Simulation summary

Formula & Space group & System & Functional & Substitutional energy [eV] \\
\hline
HfTa2AlC2 & P63/mmc & Ge substituting for C, 1 in 16 & PET-OMAD-S (machine-learned potential) & 4.16 \\